First-principles data

Task: estimate the DFT (r2SCAN) result for TiSnGeO6 (P-31c).
Answer: modulus of rigidity (G) 115 GPa, Young modulus 296 GPa, Poisson's ratio σ 0.28, density 5.91 g cm⁻³, bulk modulus under hydrostatic loading 222 GPa and universal anisotropic index 0.13